## CsRbAgInCl6 (F-43m)
PET-OMat-S (machine-learned potential) results
bulk modulus K: 25 GPa

## CoV2O6 (C2/m)
DFT (PBEsol) results
calculated ε(lowest unoccupied) − ε(highest occupied): 0.000 eV

## TiBiAl2O6 (R3)
optB88-vdW results
remark: doubtful: it includes the strain energy of another functional's geometry
enthalpy of formation: -2.73 eV per atom

## cesium hydroselenate (CsHSeO4) (P21/c, No. 14)
DFT (PBEsol) results
average distance d_avg from Se to the 4 nearest atoms: 1.675 Å